PBEsol run on gold, +1.5% axial strain along [111] at fixed cross-section finished: density of electronic states g(E) within roughly 0.2 eV on either side of the Fermi level = 0.287 states/eV per atom, average electron speed at the Fermi level = 13.30 10⁵ m/s, unscreened plasma energy averaged over polarisation directions = 8.886 eV, ħω_p,ab = 8.914 eV, Drude ħω_p (c-axis component) = 8.830 eV, ⟨ρλ⟩ (orientational average) = 8.426 10⁻¹⁶ Ω m²; vs experiment: unstrained Au (Fm-3m): plasma energy = 9.03 eV, plasma energy = 8.6 eV (Drude fit to optical data), plasma energy = 8.7 eV
LDA run on BeCdGe2P4 (I-4) finished: heat of formation = -0.16 eV per atom